Calculated properties

DFT-r2SCAN predicts that LiTaO3 (R3c) (LiNbO3-type structure, in shear on (01-12) along [0-111], other stresses relaxed) (remark: not checked against measurements) has an engineering shear strain γ at the ideal shear strength of 17.5 %. r2SCAN with HSE06 band edges gives Bi_Ge in ordered Ge₀.₂₅Si₀.₇₅ (P4̄m2) (atomically ordered alloy, growth limit most favourable to defect formation, bismuth and germanium chemical potentials of 0 and 0 eV, respectively, measured from the elements) (remark: not checked against measurements) a defect formation energy at the valence band maximum (q = +1) of 0.92 eV, a defect formation energy at the valence band maximum (q = 0) of 1.77 eV and a midgap formation energy of 1.38 eV. r2SCAN on r2SCAN+rVV10 geometries gives one NO molecule in organosilicate glass (SiCOH) with two methyl groups to three Si (modelled as Si27C18O45H54) (at one cell's bottleneck, centred 1.58 Å from the nearest atom of the undisturbed glass, closest contact O to H 2.47 Å) (remark: not checked against measurements; the glass is a bond-switching model; the search can miss sites where the gas takes an electron or reacts) an activation energy for permeation, from the gas phase to the top of the easiest path through the glass of 0.27 eV and a percolation barrier for diffusion through the glass, measured from the deepest site of 0.39 eV. r2SCAN on r2SCAN+rVV10 geometries predicts that a C atom (bonded to 2 C and O, and to Ni of the surface) of intact adsorbed hexafluoroacetylacetone (enol) on pristine (010) facet of Pnma NiSi (smallest lattice constant b) (coverage = 0.89/nm2) (remark: the thin slab distorts; the surface is metastable, as it has a lower form) has a ground-state Bader charge of C of 0.35 e, a Bader atomic charge q(C) in the core-hole final state, hole charge counted of -0.61 e and an increase in the adsorbate's Bader electron population with the core hole (an overestimate of the charge transfer) of 0.80. r2SCAN+rVV10 gives the removal of one surface atom as SiCl4(g) on initially bare β-Si3N4(10-10), after replacing 4.5 N per nm² by 3 Cl each (1.32 nm² cell) (remark: not checked against measurements; a rebuilt layer, which a real surface needn't reach; an upper bound) a removal energy at the easiest site found, with any ligands taken from the surface of 5.25 eV. PBEsol ΔSCF on r2SCAN+rVV10 geometries gives an O atom (in C9H21HfO3; bonded to C and Hf, and to Hf of the surface; one of 2 alike) of the adsorbed product of the step O-H* + Hf(OiPr)4 → O-Hf(OiPr)3* + iPrOH on hydroxylated monoclinic HfO2(-111), with 2.3 terminal OH and 2.3 bridging OH per nm² (coverage 0.76 per nm²) (remark: not checked against measurements; the product may have lower forms) a core-level O 1s binding-energy shift (relative to O bonded to C and Hf in gaseous Hf(OiPr)4) of 0.18 eV. DD-RSH-CAM gives Mn_W in tungstenite (WS₂) (P6₃/mmc) (remark: a charge may not be stable; this method missed its lab check) a lowest stable net charge of -2 e. DFT-r2SCAN gives InP (F4̄3m) (stretched along [100] with all other stress components relaxed to a constant 4 GPa hydrostatic pressure, stress and strain in excess of their hydrostatic values) (remark: past the first instability in r2SCAN) an interatomic distance of the most elongated In-P neighbor pair at 27.5% strain in tension of 2.652 Å, an interatomic distance of the most elongated In-P neighbor pair at 30% strain in tension of 2.668 Å, an interatomic distance of the most elongated In-P neighbor pair at 32.5% strain in tension of 2.683 Å, an interatomic distance of the most elongated In-P neighbor pair at 35% strain in tension of 2.696 Å and an interatomic distance of the most elongated In-P neighbor pair at 37.5% strain in tension of 2.703 Å.